DFT results

Crystal; Space group; Case; Method; Remark; Result
Sr3PtO4; I4/mmm; -; DFT (r2SCAN); doubtful: two programs disagree under PBEsol; E_form -2.38 eV/atom
NiAg4Cu2; I4/mmm; -; SevenNet-0 (machine-learned potential); -; lowest q = 0 optical phonon frequency ν_opt (minus sign if imaginary) -49.98 cm⁻¹
Nb2Ag; Fmmm; -; DFT (PBEsol); -; lowest q = 0 optical phonon frequency ν_opt (minus sign if imaginary) 73.26 cm⁻¹
BaB2PbO6; R-3; -; DFT (PBEsol); -; lowest q = 0 optical phonon frequency ν_opt (minus sign if imaginary) 75.95 cm⁻¹
ordered K2S0.5Te0.5; R-3m; at the lattice parameters of Rb4STe; PBEsol0; -; computed E_g (direct) 3.158 eV
ordered Cs0.75Rb0.25Br; Cmmm; uniaxial strain ε = +3% along [001]; DD-RSH-CAM; -; computed E_g 7.55 eV
Be2Hg2ZnS5; I-4m2; -3.6% uniaxial strain along [110]; DFT (LDA); -; "strain energy 4.411 meV per atom; tension-positive uniaxial stress -1.974 GPa"
ordered Na1.5Li0.5Se; P-4m2; -; hybrid DFT (HSE06); -; computed E_g 3.25 eV
Zr2TiMoN4; I4/mmm; -; mBEEF; doubtful: it includes the strain energy of another functional's geometry; E_form -1.36 eV/atom
cristobalite-type AlPO4; I-4; +2.25% uniaxial strain along [100]; N12-SX; -; "computed E_g (direct) 7.602 eV; strain energy 0.658 meV per atom; tension-positive uniaxial stress 1.166 GPa"
MgZnGeS4; I-4; -; PET-OMat-S+D3(BJ) (machine-learned potential); -; cell volume per atom 21.1 Å^3/atom
ZrTiMoN3; Imm2; -; AM05; doubtful: it includes the strain energy of another functional's geometry; E_form -1.53 eV/atom